DFT results

| formula | symmetry | functional | result |
|---|---|---|---|
| HfTiZn | P4/nmm | r2SCAN | plasma frequency 3.79 eV; rms Fermi velocity 3.32 ×10⁵ m/s; resistivity times mean free path 12.3 ×10⁻¹⁶ Ω m²; lowest plasma frequency 2.85 eV; highest plasma frequency 4.18 eV; resistivity times mean free path along best axis 10.3 ×10⁻¹⁶ Ω m² |
| PdPt6Al | P4/mmm | r2SCAN | plasma frequency 5.33 eV; rms Fermi velocity 4.15 ×10⁵ m/s; resistivity times mean free path 7.78 ×10⁻¹⁶ Ω m²; lowest plasma frequency 5.05 eV; highest plasma frequency 5.47 eV; resistivity times mean free path along best axis 7.57 ×10⁻¹⁶ Ω m² |
| B₂Ru₃Tb | P6/mmm, hexagonal | r2SCAN | plasma frequency 4.51 eV; rms Fermi velocity 4.18 ×10⁵ m/s; resistivity times mean free path 11.2 ×10⁻¹⁶ Ω m²; lowest plasma frequency 4.00 eV; highest plasma frequency 5.39 eV; resistivity times mean free path along best axis 8.90 ×10⁻¹⁶ Ω m² |
| NbFe$_4$In | F$\bar{4}$3m | r2SCAN | plasma frequency 2.39 eV; rms Fermi velocity 2.84 ×10⁵ m/s; resistivity times mean free path 26.8 ×10⁻¹⁶ Ω m²; spin polarisation of current 58 % |
| Y3Ni2Ge4 | C2/m | r2SCAN | plasma frequency 2.89 eV; rms Fermi velocity 3.71 ×10⁵ m/s; resistivity times mean free path 23.4 ×10⁻¹⁶ Ω m²; lowest plasma frequency 2.05 eV; highest plasma frequency 3.34 eV; resistivity times mean free path along best axis 19.0 ×10⁻¹⁶ Ω m² |
| Mg2Co3MnS8 | R-3m | r2SCAN | plasma frequency 1.47 eV; rms Fermi velocity 2.55 ×10⁵ m/s; resistivity times mean free path 64.5 ×10⁻¹⁶ Ω m²; lowest plasma frequency 1.28 eV; highest plasma frequency 1.78 eV; resistivity times mean free path along best axis 46.9 ×10⁻¹⁶ Ω m² |
| CrP$_2$S$_6$ | R3 | r²SCAN+rVV10 | plasma frequency 1.14 eV; rms Fermi velocity 1.21 ×10⁵ m/s; resistivity times mean free path 49.1 ×10⁻¹⁶ Ω m²; spin polarisation of current 100 % |
| Ca$_3$CuGa$_3$ | C2/m | r2SCAN | plasma frequency 3.08 eV; rms Fermi velocity 3.55 ×10⁵ m/s; resistivity times mean free path 20.2 ×10⁻¹⁶ Ω m²; lowest plasma frequency 2.27 eV; highest plasma frequency 4.02 eV; resistivity times mean free path along best axis 12.9 ×10⁻¹⁶ Ω m² |
| Y$_6$CN$_2$S$_3$ | C2/m | r2SCAN | plasma frequency 4.12 eV; rms Fermi velocity 6.70 ×10⁵ m/s; resistivity times mean free path 20.3 ×10⁻¹⁶ Ω m²; lowest plasma frequency 3.53 eV; highest plasma frequency 4.46 eV; resistivity times mean free path along best axis 17.8 ×10⁻¹⁶ Ω m² |
| Y$_3$RhGa$_3$Si$_2$ | P$\bar{6}$2m | r2SCAN | plasma frequency 2.88 eV; rms Fermi velocity 5.24 ×10⁵ m/s; resistivity times mean free path 32.1 ×10⁻¹⁶ Ω m²; lowest plasma frequency 2.72 eV; highest plasma frequency 3.18 eV; resistivity times mean free path along best axis 23.4 ×10⁻¹⁶ Ω m² |
| Ti$_6$Pd$_7$Al$_{16}$ | Fm$\bar{3}$m | r2SCAN | plasma frequency 2.68 eV; rms Fermi velocity 3.87 ×10⁵ m/s; resistivity times mean free path 30.4 ×10⁻¹⁶ Ω m² |
| La2FeSi | R3m | r²SCAN+rVV10 | plasma frequency 1.35 eV; rms Fermi velocity 1.59 ×10⁵ m/s; resistivity times mean free path 55.9 ×10⁻¹⁶ Ω m²; lowest plasma frequency 0.79 eV; highest plasma frequency 1.56 eV; resistivity times mean free path along best axis 45.3 ×10⁻¹⁶ Ω m² |
| La$_2$GdMg$_3$Pt$_2$Au | Amm2 | r2SCAN | plasma frequency 2.58 eV; rms Fermi velocity 2.91 ×10⁵ m/s; resistivity times mean free path 23.7 ×10⁻¹⁶ Ω m²; lowest plasma frequency 2.30 eV; highest plasma frequency 2.91 eV; resistivity times mean free path along best axis 19.4 ×10⁻¹⁶ Ω m² |
| Sc$_2$Rh$_5$SnSi$_2$ | P4/mbm | r2SCAN | plasma frequency 3.97 eV; rms Fermi velocity 5.01 ×10⁵ m/s; resistivity times mean free path 17.3 ×10⁻¹⁶ Ω m²; lowest plasma frequency 2.00 eV; highest plasma frequency 6.28 eV; resistivity times mean free path along best axis 7.40 ×10⁻¹⁶ Ω m² |
| MnRh2Pt | I-4m2 | r2SCAN | plasma frequency 4.24 eV; rms Fermi velocity 3.56 ×10⁵ m/s; resistivity times mean free path 11.3 ×10⁻¹⁶ Ω m²; lowest plasma frequency 3.11 eV; highest plasma frequency 4.70 eV; resistivity times mean free path along best axis 9.76 ×10⁻¹⁶ Ω m² |
| Y$_6$BiSe$_4$ | Cmcm | r²SCAN+rVV10 | plasma frequency 2.19 eV; rms Fermi velocity 2.98 ×10⁵ m/s; resistivity times mean free path 32.9 ×10⁻¹⁶ Ω m²; lowest plasma frequency 1.92 eV; highest plasma frequency 2.34 eV; resistivity times mean free path along best axis 29.4 ×10⁻¹⁶ Ω m² |
| YNi$_3$Si | P4mm | r2SCAN | plasma frequency 4.38 eV; rms Fermi velocity 3.94 ×10⁵ m/s; resistivity times mean free path 11.3 ×10⁻¹⁶ Ω m²; lowest plasma frequency 4.23 eV; highest plasma frequency 4.67 eV; resistivity times mean free path along best axis 10.5 ×10⁻¹⁶ Ω m² |
| CaRh$_2$Al | P4/mmm | r2SCAN | plasma frequency 5.25 eV; rms Fermi velocity 6.74 ×10⁵ m/s; resistivity times mean free path 12.8 ×10⁻¹⁶ Ω m²; lowest plasma frequency 5.07 eV; highest plasma frequency 5.59 eV; resistivity times mean free path along best axis 11.2 ×10⁻¹⁶ Ω m² |
| RbCr$_2$SnO$_8$ | C2/m | r²SCAN+U | plasma frequency 0.78 eV; rms Fermi velocity 1.14 ×10⁵ m/s; resistivity times mean free path 110 ×10⁻¹⁶ Ω m²; lowest plasma frequency 0.19 eV; highest plasma frequency 1.08 eV; resistivity times mean free path along best axis 53.2 ×10⁻¹⁶ Ω m² |
| Ag2AuIn | I4/mmm | r2SCAN | plasma frequency 8.23 eV; rms Fermi velocity 13.4 ×10⁵ m/s; resistivity times mean free path 10.0 ×10⁻¹⁶ Ω m²; lowest plasma frequency 7.41 eV; highest plasma frequency 8.61 eV; resistivity times mean free path along best axis 9.26 ×10⁻¹⁶ Ω m² |
| TbPdTl | P$\bar{6}$2m | r2SCAN | plasma frequency 3.50 eV; rms Fermi velocity 3.55 ×10⁵ m/s; resistivity times mean free path 18.3 ×10⁻¹⁶ Ω m²; lowest plasma frequency 2.69 eV; highest plasma frequency 4.73 eV; resistivity times mean free path along best axis 9.83 ×10⁻¹⁶ Ω m² |
| HfPt$_{12}$In$_3$ | P4/mmm | r2SCAN | plasma frequency 3.48 eV; rms Fermi velocity 3.36 ×10⁵ m/s; resistivity times mean free path 15.0 ×10⁻¹⁶ Ω m²; lowest plasma frequency 3.02 eV; highest plasma frequency 3.69 eV; resistivity times mean free path along best axis 13.2 ×10⁻¹⁶ Ω m² |
| ScRu$_2$Sn | P4/mmm | r2SCAN | plasma frequency 4.84 eV; rms Fermi velocity 5.87 ×10⁵ m/s; resistivity times mean free path 12.6 ×10⁻¹⁶ Ω m²; lowest plasma frequency 4.65 eV; highest plasma frequency 5.22 eV; resistivity times mean free path along best axis 10.9 ×10⁻¹⁶ Ω m² |
| Mg$_2$Cu$_2$AgZn$_5$ | P4/mbm | r2SCAN | plasma frequency 5.94 eV; rms Fermi velocity 8.23 ×10⁵ m/s; resistivity times mean free path 12.7 ×10⁻¹⁶ Ω m²; lowest plasma frequency 5.55 eV; highest plasma frequency 6.66 eV; resistivity times mean free path along best axis 10.7 ×10⁻¹⁶ Ω m² |
| Ni2InSi | P63/mmc | r2SCAN | plasma frequency 5.45 eV; rms Fermi velocity 7.76 ×10⁵ m/s; resistivity times mean free path 13.3 ×10⁻¹⁶ Ω m²; lowest plasma frequency 3.80 eV; highest plasma frequency 6.10 eV; resistivity times mean free path along best axis 11.0 ×10⁻¹⁶ Ω m² |
| YZnAl2 | Cmcm | r2SCAN | plasma frequency 3.09 eV; rms Fermi velocity 4.56 ×10⁵ m/s; resistivity times mean free path 25.2 ×10⁻¹⁶ Ω m²; lowest plasma frequency 2.51 eV; highest plasma frequency 3.38 eV; resistivity times mean free path along best axis 21.3 ×10⁻¹⁶ Ω m² |
| Ba$_2$IrPtZn$_6$ | Fm$\bar{3}$m | r2SCAN | plasma frequency 3.54 eV; rms Fermi velocity 7.33 ×10⁵ m/s; resistivity times mean free path 31.2 ×10⁻¹⁶ Ω m² |
| La3CuGa3 | C2/m | r2SCAN | plasma frequency 1.87 eV; rms Fermi velocity 2.53 ×10⁵ m/s; resistivity times mean free path 38.9 ×10⁻¹⁶ Ω m²; lowest plasma frequency 1.41 eV; highest plasma frequency 2.17 eV; resistivity times mean free path along best axis 29.0 ×10⁻¹⁶ Ω m² |
| ordered Hf$_{0.5}$Ti$_{0.5}$Zn$_2$ | F$\bar{4}$3m | r2SCAN | plasma frequency 3.79 eV; rms Fermi velocity 4.78 ×10⁵ m/s; resistivity times mean free path 17.4 ×10⁻¹⁶ Ω m²; spin polarisation of current -4 % |
| V$_2$Mo$_3$Cr$_4$ | P$\bar{3}$m1 | r2SCAN | plasma frequency 3.93 eV; rms Fermi velocity 3.88 ×10⁵ m/s; resistivity times mean free path 14.5 ×10⁻¹⁶ Ω m²; lowest plasma frequency 3.55 eV; highest plasma frequency 4.10 eV; resistivity times mean free path along best axis 13.7 ×10⁻¹⁶ Ω m² |
| La$_2$Pt$_4$Al$_5$ | Fmmm | r2SCAN | plasma frequency 3.62 eV; rms Fermi velocity 5.33 ×10⁵ m/s; resistivity times mean free path 21.1 ×10⁻¹⁶ Ω m²; lowest plasma frequency 2.81 eV; highest plasma frequency 4.12 eV; resistivity times mean free path along best axis 17.7 ×10⁻¹⁶ Ω m² |
| VWMn$_4$ | F$\bar{4}$3m | r2SCAN | plasma frequency 2.76 eV; rms Fermi velocity 2.00 ×10⁵ m/s; resistivity times mean free path 14.1 ×10⁻¹⁶ Ω m²; spin polarisation of current 29 % |